{"compound": "fluorinated m-HfO2(-111) slab with 18.3 F atoms per nm² of surface", "system": "surface Hf atom (bonded to 5 F and O, and to N of the adsorbate; 0.1 Å below the adsorbate-free surface's top heavy atom) beside intact adsorbed SiMe3(NMe2), coverage 0.76 per nm²", "method": "HSE06 ΔSCF on r2SCAN+rVV10 geometries", "remark": "its lab check passed, but had no case like this; the surface is metastable, as it has a lower form; a bond of the surface opens; less sure for a transition metal in a compound", "Hf 4f7/2 core-level shift with respect to the substrate line [eV]": 1.20}
{"compound": "α-cristobalite SiO2(101) with 4.9 single silanols per nm²", "system": "Hf atom (in C9H21HfO3; bonded to 3 O, and to 2 O of the surface) of the adsorbed product of the step O-H* + Hf(OiPr)4 → O-Hf(OiPr)3* + iPrOH, coverage 0.61 per nm²", "method": "HSE06 ΔSCF on r2SCAN+rVV10 geometries", "remark": "not checked against measurements; the product may have lower forms; less sure for a transition metal in a compound", "core-level Hf 4f7/2 binding-energy shift (relative to Hf bonded to 4 O in gaseous Hf(OiPr)4) [eV]": 0.73}
{"compound": "(0001) surface of β-Si3N4 with NH2 and NH coverages of 6.0 and 6.0 nm⁻²", "system": "Hf atom (in C2H10HfN3; bonded to 3 N, and to 3 N of the surface) of the adsorbed product of the step N-Hf(NH2)(NMe2)2* + NH3 → N-Hf(NH2)2(NMe2)* + HNMe2 (earlier: Hf(NMe2)4 binds at N-H and loses NMe2 as HNMe2, then NH3 replaces the grafted group's NMe2 with NH2, releasing HNMe2), coverage 0.67 per nm²", "method": "r2SCAN ΔSCF on r2SCAN+rVV10 geometries", "remark": "not checked against measurements; the product may have lower forms; less sure for a transition metal in a compound", "Hf 4f7/2 CLS (reference: Hf bonded to 4 N in gas-phase TDMAHf) [eV]": -0.99, "initial-state part of the Hf 4f7/2 shift (relative to Hf bonded to 4 N in gaseous Hf(NMe2)4) [eV]": -0.29, "final-state (screening) part of the Hf 4f7/2 shift (relative to Hf bonded to 4 N in gaseous Hf(NMe2)4) [eV]": -0.70}